Simulation summary

| compound | case | functional | remark | result |
|---|---|---|---|---|
| adsorbed NH3 on clean In0.5Ga0.5As(110) | molecular adsorption, coverage 0.69 nm⁻² | rev-vdW-DF2//r2SCAN+rVV10 | the same calculation in r2SCAN+rVV10 missed its lab check; the alloy is an ordered stand-in | adsorption energy (negative if bound) -1.09 eV |
| C2H4* on Zn-precovered Ir(111), 9.7 Zn nm⁻² | slab cell with a surface area of 1.03 nm² | optB88-vdW//rev-vdW-DF2 | the same calculation in rev-vdW-DF2 missed its lab check on clean surfaces | adsorption energy E_ads (negative = bound) -0.97 eV; adsorption energy difference from the bare surface (positive if weaker) 0.38 eV |
| TiF4 adsorbed on TiN(100) exposing both N and Ti atoms | - | optB88-vdW//rev-vdW-DF2 | the same calculation in rev-vdW-DF2 missed its lab check | adsorption energy E_ads (negative = bound) -3.25 eV; ΔEf (vs. Ti(s), HF(g), H2(g)) -9.23 eV |
| ClF3/wz-ZnO(10-10), hydroxylated (terminal OH: 3.0 nm⁻², bridging OH: 3.0 nm⁻², H2O: 3.0 nm⁻²) | molecular adsorption, coverage 0.75 nm⁻² | HSE06-D3//r2SCAN+rVV10 | not checked against measurements; partly dissociated, with a bond stretched by over 18%; at best metastable, as a reacted form is lower in r2SCAN+rVV10; a bond of the surface opens | adsorption energy (negative if bound) -0.84 eV |
| Si2Cl6 adsorbed on Si-terminated ZrSi2(021) (axes c < a < b) | - | optB88-vdW//rev-vdW-DF2 | the same calculation in rev-vdW-DF2 missed its lab check | adsorption energy E_ads (negative = bound) -0.70 eV; E_form (ref. HCl(g), SiH4(g), H2(g)) -5.61 eV |
| OH adsorbed on hydroxylated monoclinic HfO2(001), with 7.6 bridging OH per nm² | molecular adsorption, coverage 0.95 nm⁻² | RPBE-D3//r2SCAN+rVV10 | not checked against measurements | adsorption energy (negative if bound) -1.34 eV |
| HI adsorption complex on clean Mo(110) | molecular adsorption, coverage 0.89 nm⁻² | vdW-DF2 | the same calculation in r2SCAN+rVV10 missed its lab check; at best metastable, as a reacted form is lower in r2SCAN+rVV10 | adsorption energy (negative if bound) -0.42 eV |
| adsorbed Cr(CO)6 on hydroxylated alpha-Al2O3(0001), 15.3 bridging OH/nm² | molecular adsorption, coverage 0.73 nm⁻² | ωB97M-V//r2SCAN+rVV10 | not checked against measurements | adsorption energy (negative if bound) -0.47 eV |
| CH4 adsorbate on Si(111) with a complete Si–H termination layer | molecular adsorption, coverage 0.87 nm⁻² | HSE06-D3//r2SCAN+rVV10 | not checked against measurements | adsorption energy (negative if bound) -0.12 eV |
| H2S on bare CoSi2(111) terminated by a Si-Co-Si trilayer | molecular adsorption, coverage 0.91 nm⁻² | vdW-DF2 | not checked against measurements; at best metastable, as a reacted form is lower in r2SCAN+rVV10 | adsorption energy (negative if bound) -0.13 eV |
| SiMe3(NMe2) adsorbed on Ru(0001), with a quarter layer of O in hcp hollows (2×2) | coverage 0.99 per nm², intact | r2SCAN+rVV10 | not checked against measurements | adsorption energy (negative if bound) -1.21 eV |
| MeOH adsorbed on bare rutile SnO2(110) | molecular adsorption, coverage 0.78 nm⁻² | ωB97M-V//r2SCAN+rVV10 | depends on the slab's thickness | adsorption energy (negative if bound) -1.89 eV |